hexagonal B$_6$HfV$_2$ (No. 191) / mBEEF / electronic density of states near the Fermi level (within about 0.2 eV): 0.371 states/eV per atom
orthorhombic PRhTa (No. 62), (001) surface, 3.6 Å film / vdW-DF2 / electronic density of states near the Fermi level (within about 0.2 eV): 0.788 states/eV per atom
Nb2Al3 (C2/m), (100) surface, 3.5 Å film / MS1 / electronic density of states near the Fermi level (within about 0.2 eV): 0.656 states/eV per atom
NiSi, film, in (001) orientation,, about 8 Å thick / HSE06 / electronic density of states near the Fermi level (within about 0.2 eV): 0.269 states/eV per atom
cubic GaPd (No. 198), (001) surface, 14.6 Å film / PBEsol / electronic density of states near the Fermi level (within about 0.2 eV): 0.274 states/eV per atom
tetragonal Ca$_5$Mg (No. 123), (110) surface, 5.6 Å film / LDA (remark: doubtful) / electronic density of states near the Fermi level (within about 0.2 eV): 1.134 states/eV per atom
tetragonal Co$_3$Si (No. 140), (101) surface, 6.0 Å film / r2SCAN / electronic density of states near the Fermi level (within about 0.2 eV): 0.727 states/eV per atom / spin polarization around the Fermi energy: -40.61 % / largest local magnetic moment (spin contribution): 1.780 μ_B
rhombohedral AgW$_6$ (No. 148) / r²SCAN+rVV10 / electronic density of states near the Fermi level (within about 0.2 eV): 0.523 states/eV per atom
GeNb, film, in (001) orientation,, about 10 Å thick, with Mn for the outermost Nb / r2SCAN / electronic density of states near the Fermi level (within about 0.2 eV): 0.529 states/eV per atom / spin polarization around the Fermi energy: 6.56 % / largest local magnetic moment (spin contribution): 4.037 μ_B
tetragonal CuPtW (No. 129) / vdW-DF / electronic density of states near the Fermi level (within about 0.2 eV): 0.441 states/eV per atom
Pd3Ni4 (R3m) / r2SCAN / electronic density of states near the Fermi level (within about 0.2 eV): 1.003 states/eV per atom / spin polarization around the Fermi energy: -69.69 % / largest local magnetic moment (spin contribution): 1.070 μ_B
WMo6 (I4/mmm), (001) surface, 11.0 Å film / optB88-vdW / electronic density of states near the Fermi level (within about 0.2 eV): 0.923 states/eV per atom
tetragonal CuNiV$_2$ (No. 123), (110) surface, 7.0 Å film / LDA / electronic density of states near the Fermi level (within about 0.2 eV): 1.283 states/eV per atom
trigonal Ag$_5$Al (No. 164) / rev-vdW-DF2 / electronic density of states near the Fermi level (within about 0.2 eV): 0.268 states/eV per atom
tetragonal Hf$_5$MoRu$_4$ (No. 123), (110) surface, 4.5 Å film / PBEsol / electronic density of states near the Fermi level (within about 0.2 eV): 0.738 states/eV per atom
tetragonal NiPt$_4$ (No. 87) / LDA / electronic density of states near the Fermi level (within about 0.2 eV): 1.877 states/eV per atom / spin polarization around the Fermi energy: -19.99 % / largest local magnetic moment (spin contribution): 0.574 μ_B
orthorhombic MgRhY (No. 62), (010) surface, 8.1 Å film / PBEsol (remark: doubtful) / electronic density of states near the Fermi level (within about 0.2 eV): 0.570 states/eV per atom
tetragonal Au$_2$Mg$_3$Zn (No. 123) / HSE06 / electronic density of states near the Fermi level (within about 0.2 eV): 0.283 states/eV per atom
trigonal InMg$_2$Y$_3$ (No. 164), (10-10) surface, 9.1 Å film / SOGGA / electronic density of states near the Fermi level (within about 0.2 eV): 1.190 states/eV per atom
rhombohedral AgAu$_2$CuIn (No. 160) / r²SCAN+SOC / electronic density of states near the Fermi level (within about 0.2 eV): 0.291 states/eV per atom
GaMgRu, film, in (100) orientation,, about 10 Å thick (on the ordered crystal's own axes) / HSE06 / electronic density of states near the Fermi level (within about 0.2 eV): 0.317 states/eV per atom
orthorhombic Al$_5$Cu (No. 47) / mBEEF / electronic density of states near the Fermi level (within about 0.2 eV): 0.335 states/eV per atom
tetragonal Al$_4$CuMo (No. 123), (101) surface, 6.7 Å film / PBEsol (remark: doubtful: the cells may differ in a second way, such as a distortion that only some of them made, so their differences needn't come from the stated change) / electronic density of states near the Fermi level (within about 0.2 eV): 0.526 states/eV per atom
tetragonal Ir$_8$Nb (No. 139), (100) surface, 8.2 Å film / LDA / electronic density of states near the Fermi level (within about 0.2 eV): 1.179 states/eV per atom